PBEsol run on fcc Cu Σ5(210)[001] symmetric tilt grain boundary with substitutional Ag, one Ag atom per 0.14 nm² of boundary, pulled along its normal at 0 K with the lateral lattice held, 30-site bicrystal 3.6 Å across at its narrowest with boundaries 12 Å apart (remark: not checked against measurements; usually a few % past an instability) finished: ideal strength in tension, taken as the highest normal stress = 17.6 GPa